DFT results

## atomic hydrogen adsorbed on the clean (110) facet of Nb, θ = 0.81 nm⁻²
r²SCAN+rVV10 results
deformation energy of the surface: 0.04 eV
interaction energy of the deformed adsorbate and surface: -3.42 eV
nonlocal dispersion term of the adsorption energy: -0.03 eV
zero-point energy change on adsorption: 0.18 eV
highest harmonic wavenumber of the adsorbate: 1006 cm-1

## α-cristobalite SiO2(101) with 4.9 single silanols per nm², reaction Al-O-H* + HfCl4 → Al-O-HfCl3* + HCl (next cycle's ligand exchange; following O-H* + AlMe3 → O-AlMe2* + CH4 and then O-AlMe2* + H2O → O-AlMe(OH)* + CH4 and then O-AlMe(OH)* + H2O → O-Al(OH)2* + CH4; the grafted Al is bonded to one O and one OH of the surface), 1.63 nm² cell
rev-vdW-DF2//r²SCAN+rVV10 results
remark: not checked against measurements
adsorption energy before reaction (negative if bound): -1.51 eV
reaction energy (from the separated reactants to the separated products): -0.30 eV
reaction energy (from the separated reactants to the separated products, at the best site found): -0.51 eV
reaction energy (from the separated reactants to the adsorbed products, before desorption): -0.51 eV
desorption energy of the gaseous product: 0.21 eV

## aqueous cleavage of the Si-O bond of SiF3-OSO2OH (a cluster model of SiO2 in sulfuric acid) by H3PO4, explicit solvation by 3 further H2O, 1 mol dm⁻³ etchant, by an associative mechanism
ωB97M-V/C-PCM//B3LYP-D4 results
remark: this method missed its lab check
Gibbs energy of the product complex relative to the separated reactants (25 °C): -22.4 kJ/mol

## the aqueous cleavage of the Si-H bond of Si(GeH3)2(OH)-H (a cluster model of SiGe) by F⁻, 3 further explicit waters, etchant at 1 mol/L, associative path
LC-ωPBE-D3(BJ)/SMD//B3LYP-D4 results
remark: this method missed its lab check; the change with temperature is unreliable; rough, as its top isn't a saddle
log10 of the Eyring rate per bond in s⁻¹ (80 °C, 1 mol/L of etchant): -3.5

## clean (0001) surface of ruthenium, reaction RuCp2 → C10H9Ru* + H* (by C-H scission; RuCp2 = bis(cyclopentadienyl)ruthenium) at a full inhibitor layer of (dimethylamino)trimethylsilane (bound by SiMe3(NMe2) → SiC5H14N* + ½ H2; 1.9 per nm²), supercell area of 1.57 nm²
optB88-vdW//r²SCAN+rVV10 results
remark: not checked against measurements; an unconfirmed saddle; the inhibitors move aside, over an unknown barrier
transition-state energy (relative to the separated reactants): 0.04 eV
activation barrier (from the adsorbed state): 0.71 eV
shift of the transition-state energy by the inhibitor (inhibited less uninhibited surface, each at its best site): 1.60 eV

## ZnInGaO4 [R3m], Ir on Zn's site, in the growth that favours it most, with chemical potentials relative to the elements of 0 eV for Ir and -1.86 eV for Zn
r²SCAN with HSE06 band edges results
remark: not checked against measurements
formation energy with Fermi level at valence band top (charge +2): -1.77 eV
formation energy with Fermi level at valence band top (charge +1): 0.23 eV
formation energy with Fermi level in mid gap: 1.26 eV

## zinc-blende BAs, substitutional Ti on the B site, neutral defect with 1 unpaired electron, Ti moves off the site, effectively an interstitial with an adjacent vacancy
HSE06 (partly with r²SCAN force constants) + T-matrix results
remark: not checked against measurements; leaves out scattering by the defect's spin or reorientation; rough, as its electronic state depends on the k-points
resonant phonon-scattering frequency: 2.6 THz

## zinc-blende AlAs [F-43m], substitutional C on the Al site, charge state -1, free-carrier scattering neglected
HSE06 (partly with r²SCAN force constants) + T-matrix and Boltzmann transport results
remark: the same calculation in r2SCAN missed its lab check on dopants that give free carriers; the defect's scattering is probably a little low; from a small supercell, whose images affect the defect strongly; the force constants are rough
threshold defect concentration (lowering the lattice thermal conductivity at 300 K by 10%): 4.9e+18 cm⁻³
threshold defect concentration (lowering the lattice thermal conductivity at 300 K by 50%): 6.2e+19 cm⁻³

## B on In's site in free-standing monolayer InSe
r²SCAN+rVV10 results
remark: not checked against measurements
formation energy when neutral (from α-B and solid In): 1.96 eV

## TiSi2 [Cmcm], no deviation from stoichiometry
PBEsol + transition-state theory with r²SCAN vibrations results
remark: the same calculation in r2SCAN missed its lab check on diffusion in compounds; leaves out a mechanism that could be faster; a lower path may exist
Arrhenius activation energy at 300 °C of the net-transport (not tracer) diffusivity of whole formula units (along a): 4.37 eV
log10 of the net-transport (not tracer) diffusivity of whole formula units in cm²/s at 100 °C (along a): -57.9
log10 of the net-transport (not tracer) diffusivity of whole formula units in cm²/s at 300 °C (along a): -37.3
log10 of the net-transport (not tracer) diffusivity of whole formula units in cm²/s at 400 °C (along a): -31.6

## an interstitial N2 molecule in amorphous In-Ga-Zn oxide (In:Ga:Zn = 1:1:4), at a site beside a void where it rests at charge 0 as an N2 molecule, with N bonded to no metal, and N bonded to Zn at 2.30 Å, Fermi level at the conduction band minimum, against N2 gas
DD-PBE0 results
remark: a learned potential made the glass; not checked against measurements; without dispersion; one site in one model
formation energy (charge 0): 0.96 eV

## S + O dissociation channel of the isolated SO molecule
ωB97M-V//ωB97X-D3(BJ) results
remark: not checked against measurements
bond dissociation energy at 0 K: 5.40 eV

## a vacancy of Te in free-standing monolayer 2H-MoTe2
DFT-HSE06 results
most stable charge with Fermi level in mid gap: 0.00 e
highest stable charge: 0.00 e
lowest stable charge: -1 e

## RuAl [Pm-3m], O trapped at a vacancy of Ru, O next to 2 Al and 3 Ru
PBEsol on rescaled r²SCAN geometries results
remark: not checked against measurements
binding energy of interstitial O to the vacancy (positive if they attract, without zero-point energy): 0.95 eV
binding energy of interstitial O to the vacancy (positive if they attract, with zero-point energy from r2SCAN): 0.95 eV

## free-standing (110) slab of nonpolar orthorhombic (Pbcn) HfO2 with 4 cation layers, hkl in the 4.9 × 5.7 × 5.2 Å cell setting, 2 H2O/39 Å² adsorbed on each face
r²SCAN+rVV10 results
remark: not checked against measurements
spacing between cation layers 1 and 2 (counted from the surface, mean of both faces): 3.718 Å
spacing between cation layers 2 and 3 (counted from the surface, mean of both faces): 3.720 Å

## a free-standing (100) film of 6 cation layers cut from polar orthorhombic (Pca21) ZrO2, polar axis c, with 1 × (O added as a peroxide) on each face per 26 Å² cell
HSE06 on r²SCAN+rVV10 geometries results
remark: not checked against measurements; it may have no barrier to the lower form; only metastable; the k-mesh can miss a band edge
electron affinity (from the bulk band edge, mean of both faces): 2.95 eV

## reaction Co(CH3CH(CH2)CH3)Cl* + H* → CoCl* + CH3CH(CH3)CH3* on Al/Co-terminated CoAl(110)
harmonic transition-state theory on rev-vdW-DF2 results
remark: this method missed its lab check on barriers; the program warned about an electronic state
log10 of the forward rate constant in s⁻¹ (200 °C, per site at unit coverages): 3.5
log10 of the forward rate constant in s⁻¹ (300 °C, per site at unit coverages): 5.4
log10 of the forward rate constant in s⁻¹ (400 °C, per site at unit coverages): 6.7
log10 of the backward rate constant in s⁻¹ (300 °C, per site at unit coverages): 3.1

## amorphous oxide with a metal composition of In:Ga:Zn = 3:1:2, Zn atom (bonded to 4 O at 1.89 to 2.06 Å), pristine, quenched model 6
LAK on r²SCAN geometries results
remark: such values missed their lab check; a learned potential made the glass; the sign means little, as η is near 1
quadrupole coupling C_Q of ⁶⁷Zn: 19.6 MHz

## I-covered Al(110) at a coverage of 6.7 I atoms/nm², starting from the clean surface, reaction HI(g) → I(surface) + 1/2 H2(g), cell area 0.90 nm²
RPBE//r²SCAN+rVV10 results
remark: r2SCAN+rVV10 missed its lab check
mean reaction energy (from zero up to this coverage): -1.00 eV

## C [Fd-3m], vacancy of C, charge -1, spin 3/2, about Td symmetry, nucleus: C with 3 C at 1.50 Å, with the most spin, mean of 4 alike
DD-PBE0 on HSE06 geometries results
isotropic ¹³C hyperfine coupling a: 90.6 MHz
axial ¹³C hyperfine coupling b (A∥ = a + 2b): 20.7 MHz
net spin on the atom (in its Voronoi cell): 0.581 electrons

## TiO2:Ga,Li (rutile, 2 Ga_Ti + 2 Li_i in 8 f.u.), stress-free C2 cell, most stable atomic arrangement found, axes from the ideal rutile unit cell (a ≤ b)
DFT-PBEsol results
remark: not checked against measurements; functionals give different forms of the rutile cell; undoped rutile TiO2 comes out much too soft; includes local shifts around the defects
mean polar displacement of Ti along a: 0.000 Å
mean polar displacement of Ti along b: 0.000 Å
mean polar displacement of Ti along c: 0.004 Å
ionic polarization from formal charges: 3.4 μC/cm²

## [CrCl2(H2O)4]+ in aqueous media, quartet state, octahedral geometry
B3LYP-D4/C-PCM with 12 explicit outer waters results
mean bond length from Cr to Cl: 2.369 Å
mean bond length from Cr to water: 2.005 Å
number of hydrogen bonds donated to the outer waters: 8
number of hydrogen bonds accepted from the outer waters: 4

## Lu-substituted wurtzite Al0.67Sc0.33N (12.5% cation-site substitution), 0 GPa, Al26Sc16Lu6N48 quasirandom supercell, single configuration, one polar domain
DFT (LDA) results
remark: not checked against measurements
elastic constant C11: 280 GPa
elastic constant C12: 165 GPa
elastic constant C13: 142 GPa
elastic constant C33: 152 GPa
elastic constant C44: 107 GPa

## amorphous Al2O3 with 7.2 OH groups/nm², In atom (in C2H6In; bonded to 2 C, and to 2 O of the surface) of reacted InMe3 (split into C2H6In (on O) and CH3 (on Al)), θ = 0.90 nm⁻²
PBEsol ΔSCF on r²SCAN+rVV10 geometries results
remark: its lab check passed, but had no case like this; one small patch, and a learned potential made the glass; the surface is metastable, as it has a lower form; its calibration, in a metal, may not carry over; other products may be lower
core-level In 3d5/2 binding energy (from the vacuum level of the adsorbate-free surface, calibrated to one measured line): 449.64 eV